Simulation summary

Task: estimate the DFT (r2SCAN) result for O-doped 4H-SiC (P6₃mc, 1.56% of C sites substituted, 7.6×10²⁰ cm⁻³) (periodic array of neutral dopants, site beside 4 Si (quasi-cubic), at the undoped r2SCAN lattice, site symmetry m) (remark: not checked against measurements; another form is close in energy, and other methods may prefer it).
Answer: interatomic distance from O averaged over its first nearest neighbors (1NN) 2.038 Å, smallest first-neighbour distance around oxygen 1.676 Å, d_max(O–NN) 2.399 Å, displacement Δr of O relative to the host lattice site 0.71 Å, average nearest-neighbor distance of the replaced atom in the undoped crystal 1.887 Å and average linear lattice strain if the cell were allowed to relax 0.071 %